HSE06 hybrid DFT gives the (110) surface of Ti3MoRh2 in P4/mmm (6.6 Å film) a work function of 4.35 eV. DFT (PBEsol) gives a (0 1 0)-oriented Ca$_3$Pt$_2$Au surface in Cmmm, no. 65 (14.7 Å thick film) a work function of 2.69 eV. DFT (PBEsol) predicts that a (0 0 1)-oriented FeCo$_4$Ni$_4$ surface in I4/mmm, no. 139 (5.2 Å thick film) has a work function of 4.92 eV. HISS gives a thin (110)-oriented layer of TaRh$_2$Al (thickness ≈ 10 Å) a work function of 4.69 eV. MVS predicts that a (1 1 0)-oriented VWCr$_2$ surface in Fm$\bar{3}$m, no. 225 (4.2 Å thick film) has a work function of 4.78 eV. DFT (PBEsol) predicts that a (1 1 0)-oriented Ti$_4$RuPd surface in P4/mmm, no. 123 (6.5 Å thick film) has a work function of 4.19 eV. r²SCAN+rVV10 gives a (1 1 0)-oriented MnCo$_4$ surface in I4/m, no. 87 (11.6 Å thick film) a work function of 4.60 eV. DFT (PBEsol) predicts that a (0 1 0)-oriented Zr$_2$AlSi$_2$ surface in C2/c, no. 15 (10.4 Å thick film) has a work function of 3.85 eV. r2SCAN meta-GGA predicts that the (100) surface of Ti2NiAl in I4/mmm (10.3 Å film) has a work function of 4.13 eV. HSE06 hybrid DFT gives a (1 1 0)-oriented L21 NbCo$_2$Ga surface (6.2 Å thick film) (remark: doubtful) a work function of 4.49 eV. r2SCAN meta-GGA gives a (0 1 0)-oriented Sn$_5$BiSe$_6$ surface in C2/m, no. 12 (18.6 Å thick film) a work function of 3.82 eV. DFT (PBEsol) gives a (1 0 0)-oriented Sc$_2$Al$_3$Ge$_2$ surface in C2/m, no. 12 (14.4 Å thick film) a work function of 4.04 eV. HSE06 hybrid DFT predicts that a (11$\bar{2}$0)-oriented VGaO$_2$ surface in R$\bar{3}$m, no. 166 (5.5 Å thick film) has a work function of 4.16 eV. HSE06 hybrid DFT gives a (10$\bar{1}$0)-oriented PdAuIn$_2$ surface in P$\bar{3}$m1, no. 164 (7.3 Å thick film) a work function of 3.83 eV. HSE06 hybrid DFT gives the (110) surface of BaCa2Mg in P4mm (5.8 Å film) a work function of 2.60 eV. r2SCAN meta-GGA predicts that a (0 0 1)-oriented ZrTiSi surface in I4/mmm, no. 139 (7.3 Å thick film) has a work function of 3.18 eV. HSE06 hybrid DFT predicts that a (0001)-oriented Mg$_3$YSc$_3$ surface in P6$_3$/m, no. 176 (13.1 Å thick film) has a work function of 3.77 eV. DFT (PBEsol) predicts that a (0 0 1)-oriented CrPd$_2$Au$_6$ surface in C2/m, no. 12 (12.1 Å thick film) (remark: not the ground state) has a work function of 5.20 eV. HSE06 hybrid DFT gives a thin (110)-oriented layer of Sc$_2$HfGa (film thickness ~9 Å, plane indexed on the ordered lattice, Al replacing the outermost Ga atoms) a work function of 3.71 eV. DFT (PBEsol) gives a (1 0 0)-oriented MnAg$_3$Se$_4$ surface in I$\bar{4}$2m, no. 121 (11.7 Å thick film) a work function of 5.36 eV. DFT-LDA predicts that a two-dimensional crystal of TaNi$_2$Te$_3$ in P2$_1$/m, no. 11 (1 ML) has a work function of 4.73 eV. r2SCAN meta-GGA predicts that a (1 0 0)-oriented ZrTiN surface in Pmn2$_1$, no. 31 (4.7 Å thick film) has a work function of 3.36 eV. AM05 predicts that a (1 0 0)-oriented NiZrP$_2$ surface in P4/nmm, no. 129 (7.2 Å thick film) has a work function of 4.26 eV. r2SCAN meta-GGA predicts that a (0 1 0)-oriented IrCo$_5$Al$_6$ surface in Cmmm, no. 65 (18.2 Å thick film) has a work function of 4.93 eV. r2SCAN meta-GGA predicts that a (1 1 0)-oriented Y$_2$IrIn surface in P4/mmm, no. 123 (4.9 Å thick film) has a work function of 3.31 eV. DFT (PBEsol) predicts that a thin (100)-oriented layer of HfRhSi (approximately 13 Å thick, with Ti on the outermost Hf sites) has a work function of 3.26 eV. DFT (PBEsol) predicts that the (100) surface of Nb6Mo in C2/m (5.1 Å film) has a work function of 4.14 eV. DFT (PBEsol) gives a (1 0 1)-oriented Ti$_3$PdNi$_2$ surface in P4/mmm, no. 123 (10.8 Å thick film) a work function of 4.32 eV. PBEsol+D3(BJ)-ATM predicts that a (0 0 1)-oriented Ba$_2$P surface in Fd$\bar{3}$m, no. 227 (9.8 Å thick film) has a work function of 2.29 eV. HSE06 hybrid DFT predicts that a (1 1 0)-oriented HfIrSn surface in F$\bar{4}$3m, no. 216 (8.9 Å thick film) has a work function of 3.98 eV. DFT (PBEsol) gives a (10$\bar{1}$1)-oriented CaMg$_6$Zn$_6$ surface in P6/mmm, no. 191 (4.2 Å thick film) a work function of 3.65 eV. DFT (PBEsol) predicts that a (1 0 0)-oriented YCu$_4$Zn$_2$ surface in I4/mmm, no. 139 (9.5 Å thick film) has a work function of 4.27 eV.